Computed values

When F substituting for O in amorphous Al2O3 sandwiched between W(110) electrodes (1.9 Å from the electrode's outer plane at interface 1, at a site bonded to 1 Al + 3 W, 8.8×10¹³ per cm²) is calculated with DFT-r2SCAN (remark: one site in one model), the length of the F atom's shortest bond, to Al is 1.88 Å.